Calculated properties

[r2SCAN+rVV10] CrSeS (P6̄m2): avg. Bader charge (Cr) = 1.21 e, avg. Bader charge (Se) = -0.54 e, avg. Bader charge (S) = -0.67 e
[DFT-r2SCAN] FeGaCm₃S₇ (P6₃): avg. Bader charge (Fe) = 1.07 e, avg. Bader charge (Ga) = 1.32 e, ⟨q_Bader⟩(Cm) = 1.89 e, avg. Bader charge (S) = -1.15 e
[DFT-r2SCAN] Ca4PdGe (C2/c): avg. Bader charge (Ca) = 1.24 e, avg. Bader charge (Pd) = -2.30 e, avg. Bader charge (Ge) = -2.65 e
[r2SCAN+rVV10] PtNb₂Se₄S₂ (C2/m): avg. Bader charge (Pt) = 0.05 e, avg. Bader charge (Nb) = 1.74 e, avg. Bader charge (Se) = -0.55 e, avg. Bader charge (S) = -0.67 e
[r2SCAN+rVV10] BaSb (Pbca): avg. Bader charge (Ba) = 1.28 e, avg. Bader charge (Sb) = -1.28 e
[DFT-r2SCAN] Pt₃NbCa₂Si₄ (P4̄m2): avg. Bader charge (Ca) = 1.43 e, avg. Bader charge (Nb) = 1.02 e, avg. Bader charge (Pt) = -1.88 e, avg. Bader charge (Si) = 0.44 e
[DFT-r2SCAN] AlAu₃Sr₄ (Pmm2): avg. Bader charge (Sr) = 1.31 e, avg. Bader charge (Au) = -1.66 e, avg. Bader charge (Al) = -0.29 e
[DFT-r2SCAN] RbMg2Zn2P3 (R-3m): avg. Bader charge (Rb) = 0.77 e, avg. Bader charge (Mg) = 1.62 e, avg. Bader charge (Zn) = 0.56 e, avg. Bader charge (P) = -1.71 e